Simulation summary

TiW5 (space group Cmmm) | r2SCAN meta-GGA | net spin moment 0.00 Bohr magnetons per atom